Calculated properties

crystal & symmetry & theory & magnetization M [μ_B/atom] \\
\hline
Ni4GaGe3 & Pm & GGA-PBEsol & 0.0 \\
ZrTiN2 & P4/mmm & r²SCAN & 0.0 \\
Zn3Ga8O3N8HF & Cmc21 & HSE06+D3 & 0.0 \\
Cd5Hg5Se4S6 & P2 & r2SCAN+rVV10 & 0.0 \\
Bi16Cu4Ni14Mg5Li6 & R-3m & r2SCAN+rVV10 & 0.0 \\
Al2NaKSi2Te2Se6 & P1 & r2SCAN+rVV10 & 0.0 \\
SbAs3O9 & Cc & r²SCAN & 0.0 \\
Hf4O7(CO3) & P-1 & r²SCAN & 0.0 \\